DFT results

drift-diffusion with capture rates from HSE06-corrected PBE levels and PBE couplings predicts that Te–Ge in 2 µm of silicon, doped to 1.2e15 cm⁻³ has a log10 of the dark current density of -19.0 A/cm².